Within r2SCAN, A15 Zr3Au is found to have an energy of formation of -0.38 eV per atom.